Simulation summary

formula	symmetry	theory	near-Fermi-level density of states (DOS, window half-width ≈ 0.2 eV) [states/eV per atom]
Hf₂ZrSe₃Te₃	Cm	optB88-vdW	0.140